First-principles data

Ge₃C [No. 186], (101̄0) surface, t_film = 12.5 Å
functional: DFT-PBEsol
density of states within about 0.2 eV of the Fermi level: 0.250 states/eV per atom

WMoTe₄ [No. 31], atomically thin sheet, 1L nanosheet
functional: optB88-vdW
density of states within about 0.2 eV of the Fermi level: 0.186 states/eV per atom

In₂NSb [No. 160], (112̄0) surface, t_film = 7.8 Å
functional: DFT-PBEsol
remark: doubtful
density of states within about 0.2 eV of the Fermi level: 0.151 states/eV per atom

hcp Sc [No. 194], (0001) surface, t_film = 10.2 Å
functional: rSCAN
density of states within about 0.2 eV of the Fermi level: 2.389 states/eV per atom

NiFe, thin film exposing the (101) face, approximately 10 Å thick, with Pt on the outermost Fe sites
functional: DFT-PBEsol
density of states within about 0.2 eV of the Fermi level: 0.858 states/eV per atom
spin polarisation near the Fermi level: -47.17 %
largest spin moment on one atom: 2.745 μB

Cu₃Al₂ [No. 12], (100) surface, t_film = 10.6 Å
functional: DFT-PBE
density of states within about 0.2 eV of the Fermi level: 0.300 states/eV per atom

HfWCN [No. 156], (112̄0) surface, t_film = 4.5 Å
functional: DFT (LDA)
density of states within about 0.2 eV of the Fermi level: 0.790 states/eV per atom

CrMo₃C₂N₂ [No. 187]
functional: DFT-PBEsol
density of states within about 0.2 eV of the Fermi level: 0.355 states/eV per atom

CoAg [No. 187], (112̄0) surface, t_film = 5.3 Å
functional: DFT-PBEsol
density of states within about 0.2 eV of the Fermi level: 1.064 states/eV per atom
spin polarisation near the Fermi level: -64.34 %
largest spin moment on one atom: 1.793 μB

cubic ScB₁₂, (001) surface, t_film = 7.4 Å
functional: PW91
density of states within about 0.2 eV of the Fermi level: 0.242 states/eV per atom

CsCl-type RuTi, (110) surface, t_film = 10.9 Å
functional: revPBE
density of states within about 0.2 eV of the Fermi level: 0.691 states/eV per atom

Mg₃Bi [No. 221], (111) surface, t_film = 7.9 Å
functional: PBE+D3(BJ)
remark: doubtful
density of states within about 0.2 eV of the Fermi level: 0.436 states/eV per atom